First-principles data

Task: estimate the PBEsol ΔSCF on r2SCAN+rVV10 geometries result for a surface Hf atom (bonded to 7 O, and to F of the adsorbate; 1.6 Å below the adsorbate-free surface's top heavy atom) beside intact adsorbed SiF2 on amorphous HfO$_2$ with 6.7 OH groups/nm² (adsorbate coverage of 0.84 per nm²) (remark: its lab check passed, but had no case like this; one small patch, and a learned potential made the glass; less sure for a transition metal in a compound).
Answer: Hf 4f7/2 chemical shift referenced to the substrate's own Hf 4f7/2 line 0.92 eV